{"compound": "the gas-phase dissociative ionization e⁻ + Ir(allyl)(CO)2 → Ir(CO)2 + allyl⁺ + 2 e⁻", "method": "PBE0-D3(BJ)//ωB97X-D3(BJ)", "remark": "not checked against measurements", "thermochemical threshold at 0 K [eV]": 11.64}
{"compound": "Ru(0001)-(2×2) with 0.25 ML of O in hcp sites", "system": "In atom (in CH3In; bonded to C, and to 3 Ru of the surface) of reacted InMe3 (split into CH3In (on Ru) and 2 × CH3 (on Ru)), adsorbed at an areal density of 0.99/nm²", "method": "r²SCAN ΔSCF on r²SCAN+rVV10 geometries", "remark": "its lab check passed, but had no case like this; its calibration, in a metal, may not carry over; other products may be lower", "In 3d5/2 core-electron binding energy (CEBE) from E_F on a scale anchored to one measured line [eV]": 444.01}